[PBE0-D3(BJ) on r²SCAN+rVV10 geometries] vitreous LaAlO3, reaction La-O + HBr → La-Br + H-O of one molecule with one La-O bond, at one 2.43 Å bond picked as typical, with the attacked La bonded to 8 O, and the leaving O to 4 La at angles of 103°, 105° and 110° to the bond (remark: a learned potential made the glass): calculated gap of the cell at Γ (before the molecule comes) = 5.87 eV
[r²SCAN+rVV10] vitreous WO3, reaction W-O + H2 → W-H + H-O of one molecule with one W-O bond, at one 1.83 Å bond picked as typical, with the attacked W bonded to 6 O, and the leaving O to 2 W at an angle of 112° to the bond (remark: a learned potential made the glass; its cells are open ones, with large voids; reducing the cations instead may be far more favourable; the attacked bond doesn't fully break): calculated gap of the cell at Γ (at the transition state) = 1.85 eV, calculated gap of the cell at Γ (in the product) = 1.59 eV